Simulation summary

1. clean copper (111) surface, reaction Si(nBu)(OH)3 → C4H11O3Si* + H* (by O-H scission; Si(nBu)(OH)3 = butyltrihydroxysilane), 0.88 nm² cell: r2SCAN+rVV10 (remark: not checked against measurements) ΔE, separated reactants → adsorbed products -1.49 eV
2. gaseous CoI(CO)2⁺, quartet, cation of: dicarbonyliodocobalt: r2SCAN-D4//ωB97X-D3(BJ) (remark: the doublet is spin-contaminated, so the true gap may differ much; a ground state's spin is unsure) ΔE_el(quartet → doublet) 0.00 eV
3. gas-phase dissociative electron attachment e⁻ + GaMe2(NCO) → GaMe(NCO)⁻ + CH3: PBE0-D3(BJ)//ωB97X-D3(BJ) (remark: not checked against measurements) thermodynamic threshold (T = 0 K) 1.28 eV
4. otherwise H-terminated Si(110), band of the bend of SiH bonded to Ge and two Si (2 modes per cell) at the reacting site after the step SiH4(g) → SiH3* + H* (at two bonded surface atoms (bare Ge and bare Ge)), 1.3 nm² cell: r2SCAN+rVV10 (remark: the product may have lower forms) intensity-weighted band center in the harmonic approximation 629 cm⁻¹, harmonic wavenumber ν̃ of the deuterated analogue (D instead of H) 472 cm⁻¹
5. a-HfO2 with an OH site density of 6.7 sites/nm², reaction [C11H19O2]* + HfCl4 → Cl* + [C11H19O2]HfCl3* at a full inhibitor layer of 2,2,6,6-tetramethyl-3,5-heptanedione (enol) (bound by Hthd + OH* → C11H19O2* + H2O; 1.7 per nm²), 1.19 nm² cell: ωB97M-V//r2SCAN+rVV10 (remark: not checked against measurements; in the adsorbed product the ligand only bridges to the surface; one patch of a glass that a learned potential made) ΔE, separated reactants → adsorbed products -1.49 eV
6. SrIrP (P213), r2SCAN structure: PBEsol + Boltzmann transport with a constant relaxation time (remark: the same calculation in r2SCAN missed its lab check on Hall coefficients for a constant mean free path) ordinary Hall coefficient for ω_cτ ≪ 1 at 295 K (R_H < 0 for electrons) 13.2 ×10⁻¹⁰ m³/C
7. a-SiO2 with an OH site density of 4.1 sites/nm², SiHCl3 adsorbed, 1.45 nm² cell, gas at 10 Pa: transition-state theory on rev-vdW-DF2//r2SCAN+rVV10 (remark: not checked against measurements; one patch of a glass that a learned potential made; the slab has a lower form) base-10 logarithm of the equilibrium fractional coverage of the intact adsorbate at 250 °C, without reactions -7.2
8. ZrO2:Al,Gd (P21/c monoclinic), Al on 3.12% and Gd on 3.12% of cation sites, compensating vacancies on 1.56% of O sites, stress-free, one quasi-random Zr30AlGdO63 cell: HSE06 (remark: not checked against measurements; 4f levels left out) computed band gap (counting any defect levels) 5.27 eV
9. decomposition of surface-bound BHF to surface-bound BH and fluorine adatom on Ir(111): rev-vdW-DF2 (remark: not checked against measurements) ΔE_rxn (species adsorbed separately) 0.49 eV
10. aluminium (Al) (Fm-3m), fluorine interstitial (F(i)), under 1 bar each of HF and H2, if no compound forms: PBEsol on rescaled r2SCAN geometries (remark: not checked against measurements) common logarithm of the equilibrium F-to-host atom ratio in solid solution at 100 °C -12.3, common logarithm of the equilibrium F-to-host atom ratio in solid solution at 400 °C -8.5, common logarithm of the equilibrium F-to-host atom ratio in solid solution at 800 °C -6.7
11. SiO2 glass with six Si atoms per OH group (represented by Si36O75H6), reaction Si-O + HF → Si-F + H-O of one molecule with one Si-O bond, at one 1.64 Å bond picked for a low transition state, with the attacked Si bonded to 4 O, and the leaving O to 2 Si at an angle of 120° to the bond, at the transition state: r2SCAN+rVV10 (remark: the glass is a bond-switching model) imaginary frequency (rest of the glass fixed) 323 cm⁻¹, distance of the departing oxygen atom from the attacked silicon atom 1.80 angstrom, Si···F separation of the attacked centre and the guest molecule's F 2.10 angstrom, separation between the incoming molecule's F and the transferred H 1.28 angstrom, distance between the leaving O and the transferred H 1.11 angstrom
12. gaseous TiCl4(CO), name: carbonyltetrachlorotitanium: ωB97X-D3(BJ) distance from the Ti centre to the nearest ligand Cl atom 2.159 angstrom, maximum Ti–Cl distance (central atom to ligand) 2.180 angstrom, d(Ti–C) 2.693 angstrom, smallest C–Ti–Cl bond angle 79 °, widest C–Ti–Cl angle 180 °, min ∠Cl-Ti-Cl 101 °